Simulation summary

PBEsol on HSE06 geometries gives a magnesium atom occupying a hafnium lattice site paired with a carbon atom occupying an oxygen lattice site in monoclinic hafnium(IV) oxide in P21/c (charge -1, spin 1/2, on the O site with 3 Hf at a mean 2.08 Å, about C1 symmetry, nucleus: Hf with 6 O at 2.08 to 2.31 Å and 1 C at 2.21 Å, 2.21 Å from the atom with the most spin) (remark: this charge is never the stable one; the isotropic part lacks core polarization) a ¹⁷⁷Hf isotropic hyperfine parameter a_iso of 25.3 MHz and an axial part (A∥ − A_iso)/2 of the ¹⁷⁷Hf hyperfine tensor of 1.99 MHz.
DD-PBE0 on HSE06 geometries predicts that a hafnium atom occupying a silicon lattice site paired with a boron atom occupying a silicon lattice site in α-quartz silicon(IV) oxide (charge 0, spin 1/2, about C1 symmetry, nucleus: Hf with 4 O at 1.90 to 2.03 Å, part of the defect, 2.03 Å from the atom with the most spin) (remark: the isotropic part lacks core polarization) has a ¹⁷⁷Hf isotropic hyperfine parameter a_iso of -4.16 MHz and an axial part (A∥ − A_iso)/2 of the ¹⁷⁷Hf hyperfine tensor of 4.93 MHz.
PBEsol on HSE06 geometries predicts that Al on Si's site next to a vacancy of O in HfSiO4 in I41/amd (charge 0, spin 1/2, about Cs symmetry, nucleus: Hf with 7 O at 2.06 to 2.21 Å, 3.05 Å from the atom with the most spin) (remark: the isotropic part lacks core polarization) has a ¹⁷⁷Hf isotropic hyperfine parameter a_iso of 14.6 MHz and an axial part (A∥ − A_iso)/2 of the ¹⁷⁷Hf hyperfine tensor of 5.01 MHz.
PBEsol on HSE06 geometries predicts that a zirconium atom occupying an aluminum lattice site paired with a hafnium atom occupying an aluminum lattice site in wurtzite aluminium nitride in P63mc (charge 0, spin 1, about Cs symmetry, nucleus: Hf with 5 N at 2.05 to 2.88 Å, part of the defect, 2.84 Å from the atom with the most spin) (remark: hardly checked against measurements for such a metal; the ground state is unsure; the orbital term is left out, and may be large; the isotropic part lacks core polarization) has a ¹⁷⁷Hf isotropic hyperfine parameter a_iso of 15.0 MHz and an axial part (A∥ − A_iso)/2 of the ¹⁷⁷Hf hyperfine tensor of -5.76 MHz.
PBEsol on HSE06 geometries gives a silicon atom occupying a hafnium lattice site paired with a silicon atom occupying a hafnium lattice site in ordered Hf0.5Zr0.5O2 in Pc (polar orthorhombic phase, Hf and Zr in alternate (001) planes, charge -1, spin 1/2, about C1 symmetry, nucleus: Hf with 7 O at 2.04 to 2.33 Å, 3.53 Å from the atom with the most spin) (remark: hardly checked against measurements for such a metal; this charge is never the stable one; the isotropic part lacks core polarization) a ¹⁷⁷Hf isotropic hyperfine parameter a_iso of 7.45 MHz and an axial part (A∥ − A_iso)/2 of the ¹⁷⁷Hf hyperfine tensor of -0.50 MHz.